Crystal  Symmetry  Case  Theory  Remark  Result
monoclinic HfO2  P2_1/c  O vacancy, at the O site with 4 Hf neighbors (average distance 2.20 Å), spin moment 1 μB in the -1 charge state and 2 μB in the -2 charge state  DFT-r2SCAN  the spin is unsure; one charge would lose its carrier to a band; the host also self-traps holes; such values missed their lab check  emission width at 0 K (hole capture at charge -2) 0.42 eV
β-Si3N4  -  O-on-N substitution, at the N site with 3 Si neighbors (average distance 1.73 Å), spin moment 1 μB in the 0 charge state and 0 μB in the -1 charge state  DD-r2SCAN  one charge is never the lowest (negative U); such values missed their lab check  emission width at 0 K (electron capture at charge 0) 0.66 eV; emission width at 0 K (hole capture at charge -1) 0.65 eV
Si-I  -  complex of a substitutional Au atom and F at an interstitial site, spin-polarized, total moment 0 μB at charge state +2 and 1 μB at charge state +1  DD-r2SCAN  it has rearranged away from the named sites; such values missed their lab check  emission width at 0 K (electron capture at charge +2) 0.08 eV
4H-SiC  -  Ir at an interstitial site, spin-polarized, total moment 1 μB at charge state 0 and 0 μB at charge state -1  DFT-HSE06  such values missed their lab check  emission width at 0 K (electron capture at charge 0) 0.34 eV; emission width at 0 K (hole capture at charge -1) 0.31 eV